Computed values

Within HSE06, Au4InSn2Bi (I4/mmm) is found to have a computed band gap of 0.00 eV. Sr3Zn2In2Ge4 (P-3m1, #164) was studied in HSE06, where its computed band gap equals 0.00 eV. CaGe(BO3)2 (R-3, #148) was studied in HSE06, where its computed band gap equals 6.70 eV. Within HSE06, Ag2As3 (C2/m, #12) is found to have a computed band gap of 0.77 eV. Within HSE06, LaRhSbO6 (P312, #149) is found to have a computed band gap of 1.71 eV. Hf5ZrN6 (C2/m, #12) was studied in HSE06, where its computed band gap equals 0.00 eV. Within GW (G0W0 from r2SCAN), palmierite-type Ba3(PO4)2 is found to have a computed band gap of 8.28 eV. Within HSE06, SrEuHf2O6 (Cmmm, #65) is found to have a computed band gap of 2.27 eV. SrGdCuTe3 (Cmcm) was studied in HSE06, where its computed band gap equals 1.18 eV. Within r2SCAN+rVV10, TaBr2Cl2 (Immm, #71) is found to have a computed band gap of 1.42 eV. CuIn2S3Cl (R-3m) was studied in r2SCAN, where its computed band gap equals 0.65 eV. Within r2SCAN+U+rVV10, PbMgMnCl6 (P-31c, #163) is found to have a computed band gap of 4.06 eV. TaNb2Se4 (C2/m, #12) was studied in HSE06, where its computed band gap equals 0.00 eV. Ba2PuTaO6 (Fm-3m, #225) was studied in HSE06, where its computed band gap equals 1.96 eV. BaPd5P3 (Cmcm, #63) was studied in r2SCAN, where its computed band gap equals 0.00 eV. Within HSE06, Dy2CdGe2 (P4/mbm) (remark: 4f levels left out) is found to have a computed band gap of 0.00 eV. Sr2NiPd3Sb4 (P-4m2, #115) was studied in HSE06, where its computed band gap equals 0.00 eV. Within HSE06, Sn3B3O7F (Pna21) is found to have a computed band gap of 4.05 eV. Within HSE06, SrMn(AsO4)2 (C2/m) is found to have a computed band gap of 3.47 eV. KTlPu2Br8 (P2/m) was studied in r2SCAN+rVV10, where its computed band gap equals 1.07 eV. Cs2Rb3UO6 (C2/m) was studied in HSE06, where its computed band gap equals 0.86 eV. Sc(BF4)3 (P63/m) was studied in HSE06, where its computed band gap equals 7.86 eV. CaAgF5 (P-1) was studied in r2SCAN, where its computed band gap equals 0.56 eV. Within HSE06, C4H7N3O4S (P21/c, #14) is found to have a computed band gap of 4.05 eV.